{"formula": "SnSi5C4Ge2", "sg": "P1", "xc": "rev-vdW-DF2", "DOS near E_F (about ±0.4 eV) [states/eV per atom]": 0.106}